TiRh5Zn2 (I4/mmm) by MACE-MPA-0 (machine-learned potential) → elastic constant C44 111.1 GPa, Poisson's ratio (Hill average) 0.315, longitudinal speed of sound in a polycrystal 5.354 km/s, transverse speed of sound in a polycrystal 2.782 km/s, elastic Debye temperature 382.9 K
V2CoNi2Si4 (P3m1) by MACE-MPA-0 (machine-learned potential) → elastic constant C44 65.35 GPa, Poisson's ratio (Hill average) 0.340, longitudinal speed of sound in a polycrystal 6.532 km/s, transverse speed of sound in a polycrystal 3.216 km/s, elastic Debye temperature 449.8 K
tetragonal Ag3Cu2 (P4/nmm) by EAM (force field) → elastic constant C44 54.44 GPa, Poisson's ratio (Hill average) 0.381, longitudinal speed of sound in a polycrystal 3.944 km/s, transverse speed of sound in a polycrystal 1.732 km/s, elastic Debye temperature 234.5 K
tetragonal GeIn2Te (I-42d) by PET-OMat-S+D3(BJ) (machine-learned potential) → elastic constant C44 25.43 GPa, Poisson's ratio (Hill average) 0.303, longitudinal speed of sound in a polycrystal 3.464 km/s, transverse speed of sound in a polycrystal 1.841 km/s, elastic Debye temperature 191.2 K
tetragonal Cu2NiRh (I-4m2) by PET-OMat-S (machine-learned potential) → elastic constant C44 96.33 GPa, Poisson's ratio (Hill average) 0.343, longitudinal speed of sound in a polycrystal 5.172 km/s, transverse speed of sound in a polycrystal 2.531 km/s, elastic Debye temperature 367.5 K
trigonal Br6CrCs2Li (P-3m1) by SevenNet-0 (machine-learned potential) → elastic constant C44 1.84 GPa, Poisson's ratio (Hill average) 0.339, longitudinal speed of sound in a polycrystal 2.034 km/s, transverse speed of sound in a polycrystal 1.003 km/s, elastic Debye temperature 103.9 K
FeNi4Zn3 (P4/mmm) by SevenNet-0 (machine-learned potential) → elastic constant C44 64.77 GPa, Poisson's ratio (Hill average) 0.378
tetragonal Ag5Al2 (I4/mmm) by PET-MAD-S 1.6 (machine-learned potential) → elastic constant C44 51.96 GPa, Poisson's ratio (Hill average) 0.358, longitudinal speed of sound in a polycrystal 3.771 km/s, transverse speed of sound in a polycrystal 1.774 km/s, elastic Debye temperature 233.1 K
tetragonal MoRh4 (I4/m) by SevenNet-l3i5 (machine-learned potential) → elastic constant C44 131.2 GPa, Poisson's ratio (Hill average) 0.354, longitudinal speed of sound in a polycrystal 5.611 km/s, transverse speed of sound in a polycrystal 2.666 km/s, elastic Debye temperature 365.8 K
hexagonal AlC2Hf4Se (P-6m2) by MACE-MPA-0 (machine-learned potential) → elastic constant C44 107.3 GPa, Poisson's ratio (Hill average) 0.239, longitudinal speed of sound in a polycrystal 5.167 km/s, transverse speed of sound in a polycrystal 3.025 km/s, elastic Debye temperature 392.9 K
hexagonal Fe6MgP4 (P-6m2) by SevenNet-0 (machine-learned potential) → elastic constant C44 64.72 GPa, Poisson's ratio (Hill average) 0.389
LiNbO3-type O3TiZn by DFT-PBEsol → elastic constant C44 67.56 GPa, Poisson's ratio (Hill average) 0.329, longitudinal speed of sound in a polycrystal 7.508 km/s, transverse speed of sound in a polycrystal 3.794 km/s, elastic Debye temperature 583.7 K
tetragonal AgHfZr (P4/mmm) by PET-MAD-S 1.6 (machine-learned potential) → elastic constant C44 74.08 GPa, Poisson's ratio (Hill average) 0.305, longitudinal speed of sound in a polycrystal 4.002 km/s, transverse speed of sound in a polycrystal 2.119 km/s, elastic Debye temperature 255.9 K
trigonal C2Hf3N (P-3m1) by PET-OMAD-S (machine-learned potential) → elastic constant C44 189.4 GPa, Poisson's ratio (Hill average) 0.216, longitudinal speed of sound in a polycrystal 5.930 km/s, transverse speed of sound in a polycrystal 3.570 km/s, elastic Debye temperature 513.8 K
Ag2Pt3Cu3 (R-3m) by PET-OMat-S (machine-learned potential) → elastic constant C44 45.18 GPa, highest zone-centre vibration of the computed cell 231.6 cm⁻¹, energy of mixing from Pt5Cu3 and Ag5Cu3 in the R-3m structure 17.31 meV/atom, Poisson's ratio (Hill average) 0.349, longitudinal speed of sound in a polycrystal 4.068 km/s, transverse speed of sound in a polycrystal 1.960 km/s
tetragonal Ba2NSbSr (P4/mmm) by DFT-r2SCAN → elastic constant C44 34.90 GPa, Poisson's ratio (Hill average) 0.206, longitudinal speed of sound in a polycrystal 4.051 km/s, transverse speed of sound in a polycrystal 2.465 km/s, elastic Debye temperature 256.1 K
hexagonal CdTe by PET-OMAD-S (machine-learned potential) → elastic constant C44 11.52 GPa, Poisson's ratio (Hill average) 0.354, longitudinal speed of sound in a polycrystal 3.153 km/s, transverse speed of sound in a polycrystal 1.498 km/s, elastic Debye temperature 154.4 K; vs measured: CdTe (zincblende, F-43m): Poisson's ratio = 0.41, longitudinal speed of sound = 3.35 km/s, transverse speed of sound = 1.7 km/s (300 K), Debye temperature = 160 K (calorimetric, low-temperature limit)
tetragonal GeSY (I4/mmm) by PET-OMat-S (machine-learned potential) → elastic constant C44 38.29 GPa, Poisson's ratio (Hill average) 0.221, longitudinal speed of sound in a polycrystal 5.245 km/s, transverse speed of sound in a polycrystal 3.139 km/s, elastic Debye temperature 374.1 K
tetragonal Hf4N4O (I4/m) by MACE-MPA-0 (machine-learned potential) → elastic constant C44 117.4 GPa, highest zone-centre vibration of the computed cell 480.1 cm⁻¹, energy of mixing from Hf4O5 and Hf4N5 in the I4/m structure -81.20 meV/atom, Poisson's ratio (Hill average) 0.269, longitudinal speed of sound in a polycrystal 5.468 km/s, transverse speed of sound in a polycrystal 3.073 km/s
Cd2Hg2ZnTe5 (I-4m2) by Stillinger-Weber (force field) → elastic constant C44 19.87 GPa, Poisson's ratio (Hill average) 0.326, longitudinal speed of sound in a polycrystal 3.167 km/s, transverse speed of sound in a polycrystal 1.608 km/s, elastic Debye temperature 167.9 K
tetragonal Hf5In (P4/mmm) by PET-OMat-S (machine-learned potential) → elastic constant C44 60.14 GPa, Poisson's ratio (Hill average) 0.326, longitudinal speed of sound in a polycrystal 3.290 km/s, transverse speed of sound in a polycrystal 1.671 km/s, elastic Debye temperature 197.8 K
rhombohedral Ge4S2Se3Sn (R3m) by MACE-MPA-0 (machine-learned potential) → elastic constant C44 18.56 GPa, Poisson's ratio (Hill average) 0.302, longitudinal speed of sound in a polycrystal 3.254 km/s, transverse speed of sound in a polycrystal 1.734 km/s, elastic Debye temperature 201.4 K
tetragonal Cl4CsH2Rb (I422) by PET-OMat-S (machine-learned potential) → elastic constant C44 4.57 GPa, Poisson's ratio (Hill average) 0.295, longitudinal speed of sound in a polycrystal 2.658 km/s, transverse speed of sound in a polycrystal 1.433 km/s, elastic Debye temperature 153.3 K
tetragonal AsGeNiZr (P4/nmm) by MACE-MPA-0 (machine-learned potential) → elastic constant C44 100.9 GPa, Poisson's ratio (Hill average) 0.257, longitudinal speed of sound in a polycrystal 5.686 km/s, transverse speed of sound in a polycrystal 3.251 km/s, elastic Debye temperature 424.3 K
trigonal Ir2O6Y (P-31m) by MACE-MPA-0 (machine-learned potential) (remark: not the ground state) → elastic constant C44 44.18 GPa, Poisson's ratio (Hill average) 0.348, longitudinal speed of sound in a polycrystal 4.819 km/s, transverse speed of sound in a polycrystal 2.327 km/s, elastic Debye temperature 333.4 K
chalcopyrite GeSb2Zn (I-42d) by DFT-r2SCAN → elastic constant C44 41.04 GPa, Poisson's ratio (Hill average) 0.248, longitudinal speed of sound in a polycrystal 4.144 km/s, transverse speed of sound in a polycrystal 2.399 km/s, elastic Debye temperature 259.6 K
rhombohedral AgCu3In4Te8 (R3m) by PET-MAD-S 1.6 (machine-learned potential) → elastic constant C44 12.32 GPa, highest zone-centre vibration of the computed cell 194.6 cm⁻¹, energy of mixing from CuInTe2 and AgInTe2 in the R3m structure -0.278 meV/atom, Poisson's ratio (Hill average) 0.333, longitudinal speed of sound in a polycrystal 3.268 km/s, transverse speed of sound in a polycrystal 1.635 km/s
tetragonal AgO4PZn (I-4) by DFT-PBEsol → elastic constant C44 21.50 GPa, Poisson's ratio (Hill average) 0.399, longitudinal speed of sound in a polycrystal 4.808 km/s, transverse speed of sound in a polycrystal 1.968 km/s, elastic Debye temperature 275.0 K
tetragonal Al2Se2Te (I4_1md) by DFT-PBEsol → elastic constant C44 18.35 GPa, Poisson's ratio (Hill average) 0.216, longitudinal speed of sound in a polycrystal 3.382 km/s, transverse speed of sound in a polycrystal 2.035 km/s, elastic Debye temperature 220.8 K
Hf5PtZn4 (P4/mmm) by PET-OMat-S (machine-learned potential) → elastic constant C44 61.55 GPa, Poisson's ratio (Hill average) 0.356, longitudinal speed of sound in a polycrystal 3.750 km/s, transverse speed of sound in a polycrystal 1.775 km/s, elastic Debye temperature 226.6 K
rhombohedral BaIn2Ir (R3m) by PET-MAD-S 1.6 (machine-learned potential) → elastic constant C44 21.58 GPa, Poisson's ratio (Hill average) 0.322, longitudinal speed of sound in a polycrystal 3.155 km/s, transverse speed of sound in a polycrystal 1.618 km/s, elastic Debye temperature 177.0 K
CaPt3Ga2 (P6/mmm) by DFT-r2SCAN → elastic constant C44 64.25 GPa, Poisson's ratio (Hill average) 0.288, longitudinal speed of sound in a polycrystal 4.569 km/s, transverse speed of sound in a polycrystal 2.493 km/s, elastic Debye temperature 317.2 K